DFT results

crystal, space group, functional, result
CoPd3In2 intermetallic, Cm, DFT-r2SCAN, DOS within ~0.4 eV of EF 0.452 states/eV per atom; near-EF spin polarization -21.28 %; highest spin magnetic moment among all atomic sites 1.823 μ_B
Ba2Pt4Sn3Bi intermetallic, P-4m2, DFT-PBEsol, volume per atom 24.2 Å³/atom